Simulation summary

crystal  space group  theory  enthalpy of formation [eV atom⁻¹]  observed
hexagonal Pr$_2$Co$_2$I  P6$_3$/mmc, hexagonal  r2SCAN+rVV10  -0.58  -
orthorhombic FePO$_4$  Cmcm, orthorhombic  r2SCAN+U  -2.19  FePO4 (heterosite, Pnma): formation enthalpy -299.6 kcal/mol